Calculated properties

[r2SCAN+rVV10] the coincidence interface of Si-terminated NiSi2(111) with Si-terminated 3C-SiC(111), matched at 9:13 surface cells, rotated by 13.9°, SiC strained by 2.9% and 2.9% (remark: not checked against measurements; an idealized interface): work of cleavage in NiSi2, interfacial layer retained at the interface = 2.76 J m⁻²
[DFT (r2SCAN)] coincidence interface of Si-terminated NiSi2(111) with Ti-terminated TiN(111), matched at 7:12 surface cells, rotated by 10.9°, TiN strained by -2.8% and -2.8% (remark: not checked against measurements; an idealized interface): work of cleavage in NiSi2, interfacial layer retained at the interface = 2.17 J m⁻²